Calculated properties

With SCAN+rVV10, we obtain for Co2PdFe9 (P4/mmm) (remark: doubtful: it includes the strain energy of another functional's geometry) a formation energy per atom of -0.12 eV atom⁻¹.
With DFT-HSE06, we obtain for cubic Ga$_{7}$Cd (Fm$\bar{3}$m) a volume per atom of 19.1 Å³/atom.
With DFT-r2SCAN, we obtain for tetragonal AlPt$_{12}$Fe$_{3}$ (P4/mmm) ((001) in-plane biaxial strain of +0.75%) a magnetic moment per atom of 0.33 μ_B/atom.
Calculations on Au6Cd (R-3) (on the lattice of Au6Ga) with DFT-PBEsol yield a mean nearest-neighbour distance of 2.758 angstrom and an average Cd-site bond length (8 nearest neighbors) of 2.822 angstrom.
With DFT-PBEsol, we obtain for orthorhombic NiNbSi$_{3}$ (Cmmm) a volume per atom of 14.1 Å³/atom.
With RS-DDH, we obtain for monoclinic C$_{10}$H$_{8}$N$_{2}$ (P2$_{1}$/c) (+3% strain along [001], no Poisson relaxation) a theoretical lowest direct band-gap energy E$_{dir}$ of 5.880 eV.
Calculations on rhombohedral NiZnO$_{2}$ (R3m) (uudd state) with DFT-HSE06 yield a largest on-site spin moment of 1.720 Bohr magnetons.
Calculations on rhombohedral CuCo$_{2}$La$_{4}$ (R$\bar{3}$m) with MACE-MPA-0 (machine-learned potential) yield a volume per atom of 24.9 Å³/atom.
With N12, we obtain for monoclinic Cd$_{3}$Pb$_{3}$SeTe$_{5}$ (Cm) (remark: doubtful: it includes the strain energy of another functional's geometry) a formation energy per atom of -0.26 eV atom⁻¹.
With DFT-r2SCAN, we obtain for rhombohedral AgRbF$_{6}$ (R$\bar{3}$) a formation energy per atom of -1.52 eV atom⁻¹.
With PBEsol+U, we obtain for orthorhombic BiNi$_{2}$SbO$_{8}$ (Immm) (using the Fe$_{2}$BiSbO$_{8}$ cell parameters) a theoretical energy gap of 0.00 eV.
With MACE-MPA-0 (machine-learned potential), we obtain for tetragonal SnLaO (P4/nmm) a bulk modulus B of 64 GPa.
With PET-OMat-S (machine-learned potential), we obtain for tetragonal LaSb (P4/mmm) a structural energy difference relative to the Pm$\bar{3}$m form of -52.94 meV atom⁻¹.
Calculations on monoclinic LuCa$_{2}$SbO$_{6}$ (C2/m) with PBE0 yield an energy at which optical absorption first reaches 10 per micrometre of 6.930 eV, a R(589 nm) of 8.628 %, a refractive index n (λ = 589 nm) of 1.832, an imaginary refractive index (589 nm) of 0.000, a refractive index n (λ = 193 nm) of 2.228 and an imaginary refractive index (193 nm) of 0.029.
With PET-OMat-S (machine-learned potential), we obtain for rhombohedral Cd$_{6}$PbTe$_{7}$ (R3m) (remark: without LO-TO splitting) a highest-frequency Γ mode without LO–TO splitting of 143 cm^-1.
Calculations on monoclinic CuBSSe (Cc) ((100) in-plane biaxial strain of +1.6%) with sX-LDA yield a theoretical energy gap of 2.36 eV.
With DFT (LDA), we obtain for Ni3S4 (Fd-3m) an average DOS within approximately ±0.4 eV of the Fermi level of 0.625 states/eV per atom.
With DFT-r2SCAN, we obtain for Pr2Fe2O3Se2 (I4/mmm) an average DOS within approximately ±0.2 eV of the Fermi level of 0.396 states/eV per atom, a spin polarisation in the vicinity of the Fermi level of -18.94 % and a largest on-site spin moment of 3.524 Bohr magnetons.
With DFT-PBEsol, we obtain for rhombohedral GdRbTe$_{2}$ (R$\bar{3}$m) (remark: without LO-TO splitting) a highest-frequency Γ mode without LO–TO splitting of 143 cm^-1.
With DFT-HSE06, we obtain for tetragonal CuBa$_{2}$Si$_{2}$O$_{7}$ (P$\bar{4}$2$_{1}$m) (at 2 gigapascals) a magnetic moment per atom of 0.08 μ_B/atom.
Calculations on hexagonal PbCuNd (P6$_{3}$/mmc) with SevenNet-0 (machine-learned potential) (remark: not the ground state) yield an elastic tensor component C$_{44}$ of 20.04 GPa, a Poisson's ratio ν$_{H}$ in the Hill approximation of 0.367, a longitudinal sound velocity v$_{l}$ (polycrystalline) of 3.034 km/s, a polycrystalline transverse sound velocity of 1.389 km/s and an elastic-constant Debye temperature T$_{D}$ of 160.1 K.
Calculations on Cd5SnSTeSe4 (Cm) with DFT-HSE06 yield a theoretical energy gap of 0.00 eV.
Calculations on trigonal Sn$_{5}$Ge$_{6}$C (P3m1) with PET-OMAD-S (machine-learned potential) (remark: without LO-TO splitting) yield a highest-frequency Γ mode without LO–TO splitting of 588 cm^-1.
With r2SCAN-L, we obtain for cubic CdCa$_{3}$O (Pm$\bar{3}$m) a volume per atom of 23.0 Å³/atom.